When Th2Au(211) surface [#140] is calculated with DFT-r2SCAN, the surface energy σ is 1.14 J/m². When WS2:Nb ([Nb] = 10^20.61 cm⁻³, growth temperature 1100 °C, anion share 0.8) is calculated with r2SCAN (remark: in holes, at the solubility limit), the log10 of the doping limit per cubic centimeter is 20.87. When Li7Al3O8 [P-1] (element: Li, temperature: 600, vacancies: 2) is calculated with PET-MAD corrected by r2SCAN, by classical dynamics (remark: an upper limit), the log10 of the Li tracer diffusion coefficient (or its upper bound) at 600 K with 2% Li vacancies, from MD with a DFT-corrected potential is -7.51 cm²/s and the log Li-ion conductivity (or upper bound) at 600 K with 2% Li vacancies is -2.27 log₁₀ of S/cm. When K2SiS3 [#12] is calculated with DD-r2SCANH, the calculated E_g is 5.04 eV. We ran DFT-r2SCAN on Si: silicon with 1 Ge and 1 P added, and 3 Si removed, in charge state −2, structure 29c8d9 and found that its net change in energy since the start is -0.97 eV. When CaTiCl6(0001) surface [#149] is calculated with band alignment in G0W0 (on r2SCAN's bands), the E_vac − E_VBM at the G0W0 level is 9.50 eV and the E_vac − E_CBM (G0W0, most stable face) is 4.91 eV. When Ni2FeTe2 [P21/m] is calculated with DFT-r2SCAN, the calculated density is 7.66 g/cm3, the decomposition energy ΔE_d (compound minus competing phases) is 96 meV atom⁻¹, the cohesion energy is 3.78 eV per atom and the density of states at the Fermi level is 0.61 per eV per atom. When Si, doped with 10^19.47 cm⁻³ Ga, grown at 1000 °C is calculated with r2SCAN, the common logarithm of the number of holes per cubic centimeter is 19.47 and the supersaturation of the dopant is -0.336 eV. When ZrPSe [#129] is calculated with DFT-r2SCAN, the net spin moment is 0.00 Bohr magnetons per atom. When interstitial H in Sc3NiGa [C2/m] is calculated with DFT-r2SCAN, the interstitial hydrogen binding energy is 1.03 eV, the relaxation volume of one H interstitial is 1.5 Å³ and the change in total magnetization of the cell upon insertion of one H atom is -0.91 Bohr magnetons. When Y2TeS2 [#15] is calculated with r2SCAN+rVV10, the calculated E_g is 1.82 eV. When tetragonal MgF2 is calculated with DFT-r2SCAN, the average sound velocity v_m is 4.56 km s⁻¹, the longitudinal sound velocity along the fastest direction is 8.34 km s⁻¹, the speed of the slowest acoustic mode in its slowest direction is 2.76 km s⁻¹, the Z_ac (polycrystalline) is 23.8 MRayl and the Cahill's glass limit of the phonon thermal conductivity at 300 K is 1.39 W/mK.